Within HSE06 (partly with r²SCAN force constants) + T-matrix and Boltzmann transport, a vacant N lattice site in wurtzite AlN (defects of charge +1 at 1 × 10²⁰ cm⁻³, no scattering by free electrons or holes) (remark: the same calculation in r2SCAN missed its lab check on dopants that give free carriers; the defect's scattering is probably a little low; a lower structure may have been missed; this charge state may not be the stable one) is found to have a lattice thermal conductivity perpendicular to the c axis at 300 K of 189 W m⁻¹ K⁻¹ and a lattice contribution to the thermal conductivity in the c direction at 300 K of 173 W m⁻¹ K⁻¹.

Within HSE06 (partly with r²SCAN force constants) + T-matrix and Boltzmann transport, In-site Sc (ScIn) in ZnInGaO4 (R3m, rhombohedral) (ordered model, q = 0, defect density 1e20 cm⁻³, orientational average) (remark: the same calculation in r2SCAN missed its lab check; the real, disordered material conducts heat much less well) is found to have a lattice thermal conductivity at 300 K with defect scattering from the mass difference only of 24.1 W m⁻¹ K⁻¹ and a phonon thermal conductivity at 300 K with defect-induced force-constant changes but no mass difference of 25.1 W m⁻¹ K⁻¹.

B-site P (PB) in BN (F-43m, cubic) (q = +1, S = 1/2, n_def = 1 × 10²⁰ cm⁻³, no scattering by free electrons or holes) was studied in HSE06 (partly with r²SCAN force constants) + T-matrix and Boltzmann transport (remark: the same calculation in r2SCAN missed its lab check on dopants that give free carriers; leaves out scattering by the defect's spin or reorientation), where its lattice thermal conductivity at 300 K with defect scattering from the mass difference only equals 539 W m⁻¹ K⁻¹.

A substitutional Zn dopant (ZnSi) in diamond cubic Si (charge q = 0, 2S = 2) was studied in PBEsol (partly with r²SCAN force constants) + T-matrix and Boltzmann transport (remark: the same calculation in r2SCAN missed its lab check; leaves out scattering by the defect's spin or reorientation; rough, as it's largely extrapolated to long waves; rough, as its electronic state depends on the k-points), where its lattice thermal conductivity κ_L (300 K, 1e21 defects/cm³) equals 23.6 W m⁻¹ K⁻¹.

Within HSE06 (partly with r²SCAN force constants) + T-matrix and Boltzmann transport, Ga-site vanadium in cubic GaAs (neutral charge state, spin moment 2 μ_B, defect density 1×10²⁰ cm⁻³) (remark: the same calculation in r2SCAN missed its lab check; leaves out scattering by the defect's spin or reorientation; from a small supercell, whose images affect the defect strongly) is found to have a lattice thermal conductivity at 300 K with defect scattering from the mass difference only of 44.5 W m⁻¹ K⁻¹ and a phonon thermal conductivity at 300 K with defect-induced force-constant changes but no mass difference of 36.2 W m⁻¹ K⁻¹.

Al-site Si (SiAl) in AlSb (F-43m, cubic) (defects of charge +1 at 1 × 10²⁰ cm⁻³, no scattering by free electrons or holes) was studied in PBEsol (partly with r²SCAN force constants) + T-matrix and Boltzmann transport (remark: the same calculation in r2SCAN missed its lab check on dopants that give free carriers; the defect's scattering is probably a little low), where its phonon thermal conductivity at 300 K with defect-induced force-constant changes but no mass difference equals 34.6 W m⁻¹ K⁻¹.

O-site P (PO) in wurtzite BeO (P63mc, hexagonal) (direction-averaged, defect charge -1, carrier-phonon scattering not included) was studied in HSE06 (partly with r²SCAN force constants) + T-matrix and Boltzmann transport (remark: the same calculation in r2SCAN missed its lab check on dopants that give free carriers; the defect's scattering is probably a little low; the change in the bonds probably reaches beyond the atoms calculated), where its lattice heat conductivity for 1 × 10¹⁷ defects per cubic centimetre at 300 K equals 382 W m⁻¹ K⁻¹, its κ_ph (T = 300 K, n_def = 1 × 10¹⁸ cm⁻³) equals 376 W m⁻¹ K⁻¹, its 300 K lattice thermal conductivity at a defect density of 1E19 cm-3 equals 332 W m⁻¹ K⁻¹, its lattice thermal conductivity at 300 K for a defect concentration of 1 × 10²⁰ cm⁻³ equals 184 W m⁻¹ K⁻¹ and its lattice thermal conductivity κ_L (300 K, 1e21 defects/cm³) equals 66.9 W m⁻¹ K⁻¹.

Within PBEsol (partly with r²SCAN force constants) + T-matrix and Boltzmann transport, C-site Mg (MgC) in beta-SiC (q = +4, Mg relaxed into a vacancy–Mg_i-like complex, phonon–electron scattering omitted, n_def = 1 × 10^20 cm^-3) (remark: the same calculation in r2SCAN missed its lab check on dopants that give free carriers; the defect's scattering is probably a little low; may not be converged in the phonon mesh; from a small supercell, whose images affect the defect strongly) is found to have a phonon thermal conductivity at 300 K with defect-induced force-constant changes but no mass difference of 166 W m⁻¹ K⁻¹.

Within r²SCAN + T-matrix and Boltzmann transport, Re on Al's site in alpha-Al2O3 (R-3c) (charge +1, 3 unpaired electrons, no free-carrier scattering, 1e20 defects/cm³, averaged over directions) (remark: this method missed its lab check on dopants that give free carriers; the defect's scattering is probably a little low; leaves out scattering by the defect's spin or reorientation; may not be converged in the phonon mesh) is found to have a lattice thermal conductivity (T = 300 K, boundary mean free path Λ_b = 20 nm) of 10.7 W m⁻¹ K⁻¹, a lattice thermal conductivity (T = 300 K, boundary mean free path Λ_b = 100 nm) of 15.6 W m⁻¹ K⁻¹ and a lattice thermal conductivity (T = 300 K, boundary mean free path Λ_b = 1000 nm) of 21.4 W m⁻¹ K⁻¹.

O-site C (CO) in α-Ga2O3 (R-3c, rhombohedral) (orientationally averaged, +4 charge state, C displaced on relaxation into an interstitial–vacancy-like pair, without phonon–carrier scattering) was studied in PBEsol (partly with r²SCAN force constants) + T-matrix and Boltzmann transport (remark: the same calculation in r2SCAN missed its lab check on dopants that give free carriers; the defect's scattering is probably a little low), where its lattice heat conductivity for 1 × 10¹⁷ defects per cubic centimetre at 300 K equals 15.2 W m⁻¹ K⁻¹, its κ_ph (T = 300 K, n_def = 1 × 10¹⁸ cm⁻³) equals 15.1 W m⁻¹ K⁻¹, its 300 K lattice thermal conductivity at a defect density of 1E19 cm-3 equals 13.8 W m⁻¹ K⁻¹, its lattice thermal conductivity at 300 K for a defect concentration of 1 × 10²⁰ cm⁻³ equals 9.10 W m⁻¹ K⁻¹ and its lattice thermal conductivity κ_L (300 K, 1e21 defects/cm³) equals 4.08 W m⁻¹ K⁻¹.

Within r²SCAN + T-matrix and Boltzmann transport, a Si interstitial defect (Si_i) in zinc-blende InP (F-43m, cubic) (defects of charge +2 at 1 × 10²⁰ cm⁻³, no scattering by free electrons or holes) (remark: this method missed its lab check on dopants that give free carriers; the defect's scattering is probably a little low) is found to have a lattice thermal conductivity at 300 K with defect scattering from force-constant changes only (defect mass neglected) of 26.8 W m⁻¹ K⁻¹.

Within r²SCAN + T-matrix and Boltzmann transport, F on P's site in zinc-blende BP (F-43m) (charge +1, 1 unpaired electron, F relaxed off the site, no free-carrier scattering, 1e20 defects/cm³) (remark: this method missed its lab check on dopants that give free carriers; leaves out scattering by the defect's spin or reorientation) is found to have a lattice thermal conductivity at 300 K with defect scattering from the mass difference only of 408 W m⁻¹ K⁻¹ and a phonon thermal conductivity at 300 K with defect-induced force-constant changes but no mass difference of 125 W m⁻¹ K⁻¹.

A B interstitial defect (B_i) in beta-Si3N4 (defects of charge +1 at 1 × 10²⁰ cm⁻³, no scattering by free electrons or holes) was studied in PBEsol (partly with r²SCAN force constants) + T-matrix and Boltzmann transport (remark: the same calculation in r2SCAN missed its lab check on dopants that give free carriers; the defect's scattering is probably a little low; this method makes the pure crystal's conductivity far too high), where its lattice thermal conductivity perpendicular to the c axis at 300 K equals 61.9 W m⁻¹ K⁻¹ and its lattice contribution to the thermal conductivity in the c direction at 300 K equals 131 W m⁻¹ K⁻¹.

Within HSE06 (partly with r²SCAN force constants) + T-matrix and Boltzmann transport, P-site B (BP) in 3C-GaP (defects of charge -2 at 1 × 10²⁰ cm⁻³, no scattering by free electrons or holes) (remark: the same calculation in r2SCAN missed its lab check on dopants that give free carriers; the defect's scattering is probably a little low) is found to have a lattice thermal conductivity (T = 300 K, boundary mean free path Λ_b = 20 nm) of 7.36 W m⁻¹ K⁻¹, a lattice thermal conductivity (T = 300 K, boundary mean free path Λ_b = 100 nm) of 18.8 W m⁻¹ K⁻¹ and a lattice thermal conductivity (T = 300 K, boundary mean free path Λ_b = 1000 nm) of 48.0 W m⁻¹ K⁻¹.

Within PBEsol (partly with r²SCAN force constants) + T-matrix and Boltzmann transport, a substitutional Re dopant (ReC) in diamond (C) (defects of charge -1 at 1 × 10²⁰ cm⁻³, no scattering by free electrons or holes) (remark: the same calculation in r2SCAN missed its lab check on dopants that give free carriers; from a small supercell, whose images affect the defect strongly) is found to have a lattice thermal conductivity (T = 300 K, boundary mean free path Λ_b = 20 nm) of 63.0 W m⁻¹ K⁻¹, a lattice thermal conductivity (T = 300 K, boundary mean free path Λ_b = 100 nm) of 168 W m⁻¹ K⁻¹ and a lattice thermal conductivity (T = 300 K, boundary mean free path Λ_b = 1000 nm) of 311 W m⁻¹ K⁻¹.

Hf-site La (LaHf) in monoclinic HfO2 (P21/c, monoclinic) (direction-averaged, defect charge -1, carrier-phonon scattering not included) was studied in PBEsol (partly with r²SCAN force constants) + T-matrix and Boltzmann transport (remark: the same calculation in r2SCAN missed its lab check on dopants that give free carriers; the defect's scattering is probably a little low; the host's anharmonic force constants fit less well than usual), where its lattice heat conductivity for 1 × 10¹⁷ defects per cubic centimetre at 300 K equals 13.1 W m⁻¹ K⁻¹, its κ_ph (T = 300 K, n_def = 1 × 10¹⁸ cm⁻³) equals 13.1 W m⁻¹ K⁻¹, its 300 K lattice thermal conductivity at a defect density of 1E19 cm-3 equals 12.9 W m⁻¹ K⁻¹, its lattice thermal conductivity at 300 K for a defect concentration of 1 × 10²⁰ cm⁻³ equals 11.1 W m⁻¹ K⁻¹ and its lattice thermal conductivity κ_L (300 K, 1e21 defects/cm³) equals 6.26 W m⁻¹ K⁻¹.

An O interstitial defect (O_i) in alpha-GaN (defect charge +1, spin moment 1 μ_B, scattering by free carriers excluded, direction-averaged) was studied in PBEsol (partly with r²SCAN force constants) + T-matrix and Boltzmann transport (remark: the same calculation in r2SCAN missed its lab check on dopants that give free carriers; the defect's scattering is probably a little low; leaves out scattering by the defect's spin or reorientation; from a small supercell, whose images affect the defect strongly), where its lattice heat conductivity for 1 × 10¹⁷ defects per cubic centimetre at 300 K equals 224 W m⁻¹ K⁻¹, its κ_ph (T = 300 K, n_def = 1 × 10¹⁸ cm⁻³) equals 221 W m⁻¹ K⁻¹, its 300 K lattice thermal conductivity at a defect density of 1E19 cm-3 equals 199 W m⁻¹ K⁻¹, its lattice thermal conductivity at 300 K for a defect concentration of 1 × 10²⁰ cm⁻³ equals 121 W m⁻¹ K⁻¹ and its lattice thermal conductivity κ_L (300 K, 1e21 defects/cm³) equals 48.6 W m⁻¹ K⁻¹.

A Cu interstitial defect (Cu_i) in c-BAs (defects of charge +1 at 1 × 10²⁰ cm⁻³, no scattering by free electrons or holes) was studied in r²SCAN + T-matrix and Boltzmann transport (remark: this method missed its lab check on dopants that give free carriers), where its lattice thermal conductivity at 300 K with defect scattering from force-constant changes only (defect mass neglected) equals 205 W m⁻¹ K⁻¹.

A substitutional Li dopant (LiGe) in diamond-cubic Ge (Fd-3m, cubic) (q = -3, off-site relaxation to a geometry resembling Li_i + neighboring vacancy, w/o free-carrier scattering) was studied in PBEsol (partly with r²SCAN force constants) + T-matrix and Boltzmann transport (remark: the same calculation in r2SCAN missed its lab check on dopants that give free carriers; rough, as its electronic state depends on the k-points; the host's gap nearly or wholly closes in this functional; rough, as a distortion around the defect is nearly unstable; the force constants are rough; sensitive to a small gap between the defect's levels), where its lattice heat conductivity for 1 × 10¹⁷ defects per cubic centimetre at 300 K equals 49.7 W m⁻¹ K⁻¹, its κ_ph (T = 300 K, n_def = 1 × 10¹⁸ cm⁻³) equals 48.0 W m⁻¹ K⁻¹, its 300 K lattice thermal conductivity at a defect density of 1E19 cm-3 equals 37.9 W m⁻¹ K⁻¹ and its lattice thermal conductivity at 300 K for a defect concentration of 1 × 10²⁰ cm⁻³ equals 17.9 W m⁻¹ K⁻¹.

A vacant As lattice site in zinc-blende InAs (F-43m, cubic) (q = +1, without phonon-carrier scattering) was studied in r²SCAN + T-matrix and Boltzmann transport (remark: this method missed its lab check on dopants that give free carriers; the defect's scattering is probably a little low; the host's gap nearly or wholly closes in this functional; a lower structure may have been missed; this charge state may not be the stable one), where its lattice heat conductivity for 1 × 10¹⁷ defects per cubic centimetre at 300 K equals 24.0 W m⁻¹ K⁻¹, its κ_ph (T = 300 K, n_def = 1 × 10¹⁸ cm⁻³) equals 22.4 W m⁻¹ K⁻¹, its 300 K lattice thermal conductivity at a defect density of 1E19 cm-3 equals 16.3 W m⁻¹ K⁻¹, its lattice thermal conductivity at 300 K for a defect concentration of 1 × 10²⁰ cm⁻³ equals 8.03 W m⁻¹ K⁻¹ and its lattice thermal conductivity κ_L (300 K, 1e21 defects/cm³) equals 3.20 W m⁻¹ K⁻¹.

Within r²SCAN + T-matrix and Boltzmann transport, a Li interstitial defect (Li_i) in zinc-blende GeSi (F-43m, cubic) (ordered model, q = +1, n_def = 1×10²⁰ cm⁻³, without phonon-carrier scattering) (remark: this method missed its lab check on dopants that give free carriers; the real, disordered material conducts heat much less well) is found to have a lattice thermal conductivity at 300 K with defect scattering from force-constant changes only (defect mass neglected) of 106 W m⁻¹ K⁻¹.

Within PBEsol (partly with r²SCAN force constants) + T-matrix and Boltzmann transport, Sn-site Fe (FeSn) in rutile SnO2 (P42/mnm, tetragonal) (orientation-averaged, defect charge +1, spin moment 3 μ_B, neglecting scattering by free electrons and holes) (remark: the same calculation in r2SCAN missed its lab check on dopants that give free carriers; the defect's scattering is probably a little low; leaves out scattering by the defect's spin or reorientation; the change in the bonds probably reaches beyond the atoms calculated; sensitive to a small gap between the defect's levels) is found to have a lattice heat conductivity for 1 × 10¹⁷ defects per cubic centimetre at 300 K of 38.4 W m⁻¹ K⁻¹, a κ_ph (T = 300 K, n_def = 1 × 10¹⁸ cm⁻³) of 38.3 W m⁻¹ K⁻¹, a 300 K lattice thermal conductivity at a defect density of 1E19 cm-3 of 37.3 W m⁻¹ K⁻¹, a lattice thermal conductivity at 300 K for a defect concentration of 1 × 10²⁰ cm⁻³ of 30.6 W m⁻¹ K⁻¹ and a lattice thermal conductivity κ_L (300 K, 1e21 defects/cm³) of 16.4 W m⁻¹ K⁻¹.

As-site Se (SeAs) in zinc-blende AlAs (defects of charge +1 at 1 × 10²⁰ cm⁻³, no scattering by free electrons or holes) was studied in HSE06 (partly with r²SCAN force constants) + T-matrix and Boltzmann transport (remark: the same calculation in r2SCAN missed its lab check on dopants that give free carriers; the defect's scattering is probably a little low; the change in the bonds probably reaches beyond the atoms calculated), where its lattice thermal conductivity (T = 300 K, boundary mean free path Λ_b = 20 nm) equals 8.90 W m⁻¹ K⁻¹, its lattice thermal conductivity (T = 300 K, boundary mean free path Λ_b = 100 nm) equals 25.2 W m⁻¹ K⁻¹ and its lattice thermal conductivity (T = 300 K, boundary mean free path Λ_b = 1000 nm) equals 60.2 W m⁻¹ K⁻¹.

Within HSE06 (partly with r²SCAN force constants) + T-matrix and Boltzmann transport, C on Al's site in zinc-blende AlP (F-43m) (charge +1, no free-carrier scattering) (remark: the same calculation in r2SCAN missed its lab check on dopants that give free carriers; the defect's scattering is probably a little low) is found to have a lattice heat conductivity for 1 × 10¹⁷ defects per cubic centimetre at 300 K of 105 W m⁻¹ K⁻¹, a κ_ph (T = 300 K, n_def = 1 × 10¹⁸ cm⁻³) of 104 W m⁻¹ K⁻¹, a 300 K lattice thermal conductivity at a defect density of 1E19 cm-3 of 95.6 W m⁻¹ K⁻¹, a lattice thermal conductivity at 300 K for a defect concentration of 1 × 10²⁰ cm⁻³ of 63.3 W m⁻¹ K⁻¹ and a lattice thermal conductivity κ_L (300 K, 1e21 defects/cm³) of 29.0 W m⁻¹ K⁻¹.